{"compound": "I41/amd LuVO4(100) on P42/mnm SnO2(110)", "method": "r²SCAN+rVV10 with HSE06 band edges", "E_v(LuVO4) - E_v(SnO2) [eV]": -0.202, "E_c(LuVO4) - E_c(SnO2) [eV]": 1.37}
{"compound": "cubic Co2MnSi(111) deposited on trigonal MgO2H2(0001)", "method": "r²SCAN+rVV10", "remark": "this method failed a lab check: work of separation", "work of separation per unit area [J/m2]": 0.760}
{"compound": "tetragonal ZnGa2S4(100) deposited on hexagonal CdSe(11-20)", "method": "r²SCAN+rVV10", "work of separation per unit area [J/m2]": 0.148, "minimum interfacial distance [Å]": 3.04, "interface dipole barrier [eV]": -0.314}
{"compound": "R-3c Fe2O3(10-11) on P2/c InTaO4(010)", "method": "r²SCAN+rVV10 with HSE06 band edges", "E_v(Fe2O3) - E_v(InTaO4) [eV]": 1.06, "E_c(Fe2O3) - E_c(InTaO4) [eV]": -0.861}